According to ωB97M-V//r2SCAN+rVV10, the reaction Mo(CO)6 → MoC6O6* (in which its C bonds to the surface's O) on amino-functionalized HfO2(001) (monoclinic phase, μ-NH2 coverage 3.8/nm², μ-OH coverage 3.8/nm²) (surface cell area 1.06 nm²) (remark: r2SCAN+rVV10 missed its lab check on barriers; the slab has a lower form) has a reaction barrier from the adsorbed state of 0.73 eV and an apparent barrier (transition state vs. separated reactants) of 0.03 eV. According to rev-vdW-DF2//r2SCAN+rVV10, the reaction AlH3(NMe3) → AlH3* + NMe3* (AlH3(NMe3) = trihydrido(trimethylamine)aluminium) on pristine (100) surface of TiN (surface cell area 1.16 nm²) (remark: r2SCAN+rVV10 missed its lab check on barriers; a lower path may exist; its electronic state is in doubt; the saddle may be that of another motion) has a reaction barrier from the adsorbed state of 0.57 eV and an apparent barrier (transition state vs. separated reactants) of -1.30 eV.